First-principles data

Formula; Method; Depth of the first electron [eV]; Relaxation energy of the first electron [eV]; Binding energy [eV]
Al–VO pair (threefold O site) in polar-phase HfO₂ for Δμ(O) = −4 eV; VASP (HSE06 single points, Freysoldt); 1.74; 1.19; 1.28